Calculated properties

1. bare c-TaN(100) (distorted), MoO2Cl2 adsorbed on a full inhibitor layer of aniline (bound by aniline → C6H6N* + ½ H2; 3.9 per nm²), less one molecule per cell,, 1.54 nm² cell: rev-vdW-DF2//r2SCAN+rVV10 (remark: not checked against measurements; its electronic state is in doubt; the ideal slab's distortion is peculiar to this cell) molecular adsorption energy (negative if bound) -5.14 eV
2. bare WC(0001) with an outermost W layer, tricarbonyl(trimethylenemethane)ruthenium adsorbed, 0.88 nm² cell: optB88-vdW//r2SCAN+rVV10 (remark: not checked against measurements; the adsorbed molecule has a nearly broken bond) molecular adsorption energy (negative if bound) -5.58 eV
3. α-cristobalite SiO2(101) with 4.9 Cl per nm², MoCl5 adsorbed, 1.63 nm² cell: rev-vdW-DF2//r2SCAN+rVV10 (remark: not checked against measurements) molecular adsorption energy (negative if bound) -0.32 eV
4. clean Pt(111), tricarbonyl(trimethylenemethane)ruthenium adsorbed on a full inhibitor layer of butylphosphonic acid (bound by BuPO3H2 → PC4H10O3* + ½ H2; 4.8 per nm²), 1.67 nm² cell: r2SCAN+rVV10 (remark: not checked against measurements) molecular adsorption energy (negative if bound) -0.37 eV
5. amorphous HfO2 carrying chemisorbed O-Ru(EtCp)* (from Ru(EtCp)(NC4H4) + O-H*, pyrrole eliminated), 6.7 OH per nm², H2 adsorbed, 1.19 nm² cell: ωB97M-V//r2SCAN+rVV10 (remark: not checked against measurements; one patch of a glass that a learned potential made) molecular adsorption energy (negative if bound) -0.14 eV
6. pristine (100) surface of TiN, trimethylindium adsorbed on a full inhibitor layer of butanethiol (bound by BuSH → C4H9S* + ½ H2; 5.6 per nm²), 1.78 nm² cell: optB88-vdW//r2SCAN+rVV10 (remark: not checked against measurements; its electronic state is in doubt; the reference layer relaxed to a lower form) molecular adsorption energy (negative if bound) -0.49 eV
7. disordered RuO2 layer on Ru(0001), with 3.8 OH per nm² (a model of ruthenium's native oxide), carrying the product of WF6 → WF5* + F* (with further changes of bonds), H2 adsorbed, 1.57 nm² cell: r2SCAN+rVV10 (remark: not checked against measurements; one patch of a glass that a learned potential made; the precursor's own reaction is doubtful) molecular adsorption energy (negative if bound) -0.10 eV
8. amorphous Si2N2O with surface coverages of 1.7 nm⁻² for NH2, 3.4 nm⁻² for OH and 3.4 nm⁻² for NH, bis(cyclopentadienyl)ruthenium adsorbed, 1.18 nm² cell: r2SCAN+rVV10 (remark: not checked against measurements; one patch of a glass that a learned potential made; the slab has a lower form) molecular adsorption energy (negative if bound) -0.81 eV
9. Mo(110), with half a layer of O in threefold hollows (2×1), bis(ethylcyclopentadienyl)ruthenium adsorbed on a full inhibitor layer of aniline (bound by aniline → C6H6N* + ½ H2; 3.9 per nm²), 1.82 nm² cell: optB88-vdW//r2SCAN+rVV10 (remark: not checked against measurements) molecular adsorption energy (negative if bound) -0.86 eV
10. Si0.5Ge0.5(100) surface in which each Si–Ge dimer has OH on Si and H on Ge, with the OH alternating between the two sides of the row, MoO2Cl2 adsorbed on a full inhibitor layer of (dimethylamino)trimethylsilane (bound by SiMe3(NMe2) + H* → SiC3H9* + C2H7N; 3.3 per nm²), less one molecule per cell,, 1.22 nm² cell: optB88-vdW//r2SCAN+rVV10 (remark: not checked against measurements; one random arrangement of the alloy) molecular adsorption energy (negative if bound) -0.88 eV
11. bare Ru(0001), tricarbonyl(trimethylenemethane)ruthenium adsorbed on a full inhibitor layer of (tert-butyl)(dimethylamino)dimethylsilane (bound by SiMe2(tBu)(NMe2) → SiC8H20N* + ½ H2; 1.9 per nm²), 1.57 nm² cell: r2SCAN+rVV10 (remark: not checked against measurements; it binds more strongly between the inhibitors) molecular adsorption energy (negative if bound) -0.63 eV
12. bare W(110), HfCl4 adsorbed on a full inhibitor layer of CF3C2H4SH (bound by CF3C2H4SH → C3H4SF3* + ½ H2; 6.1 per nm²), less one molecule per cell,, 1.48 nm² cell: r2SCAN+rVV10 (remark: not checked against measurements; the reference layer relaxed to a lower form) molecular adsorption energy (negative if bound) -0.39 eV